Calculated properties

crystal & symmetry & theory & net magnetic moment [μB/atom] \\
\hline
KTa(AsO4)2 & P-3m1 & r2SCAN meta-GGA & 0.00 \\
KPtAu & Imma & r2SCAN meta-GGA & 0.00 \\